Computed values

Compound; Space group; Case; Functional; Remark; Result
RhBaSeO6; P312; in the unit cell of BaRhTeO6; DFT (r2SCAN); -; "avg. NN distance rNN 1.967 Å; ⟨d⟩ from the Se site to its 6 NNs 1.849 Å"
PtHf2S6; R-3; -; r²SCAN+D3(BJ); -; atomic volume 21.3 Å³ per atom
C5FeO5; C2/c; at 4 GPa; rVV10; -; electron effective mass m* 4.58 m_e
ZnMg2As2; Ibam; -; DFT (r2SCAN); doubtful: the gap is so narrow that the bands may be inverted; electron effective mass m* 0.17 m_e